According to transition-state theory on rev-vdW-DF2//r2SCAN+rVV10 (no better than guessing on published processes), the initial uptake of Mo(C6H6)2 with no inhibitor on clean TiN(100) vs. a-SiO2 with 4.1 OH/nm² (precursor at 10 Pa) (remark: this method missed its lab check on sticking probabilities; first steps on ideal surfaces, not a film's selectivity; one patch of a glass that a learned potential made; the limits are for a further step that takes 1 s or no time; the slab has a lower form; this approach missed its lab check on selectivity; uptake on SiO2 may be too low) has a lower limit of log10 of the uptake rate on TiN(100) over that on SiO2 (150 °C) of -4.5, a lower limit of log10 of the uptake rate on TiN(100) over that on SiO2 (250 °C) of -3.5, a lower limit of log10 of the uptake rate on TiN(100) over that on SiO2 (350 °C) of -2.9, a upper limit of log10 of the uptake rate on TiN(100) over that on SiO2 (150 °C) of -1.1, a upper limit of log10 of the uptake rate on TiN(100) over that on SiO2 (250 °C) of 1.8 and a upper limit of log10 of the uptake rate on TiN(100) over that on SiO2 (350 °C) of 3.8.